DFT results

PBEsol+SOC predicts that ordered Mg0.75Cd0.25Te [Pm-3m] has a DOS within ~0.4 eV of E_F of 0.264 states/eV per atom, a G_VRH of 27.22 GPa, a polycrystalline Young's modulus (Hill) of 69.42 GPa, a maximum zone-centre vibrational frequency of the computational cell of 168.7 1/cm, a ΔE_mix vs. Fm-3m CdTe and Fm-3m MgTe of 8.233 meV per atom and a Poisson's ratio ν_H in the Hill approximation of 0.275.
hybrid DFT (HSE06) gives ordered Sn0.5Si0.5O2 [Cmmm] a lattice parameter a of 6.241 Å, a b lattice parameter of 6.414 Å and a lattice constant c of 2.936 Å.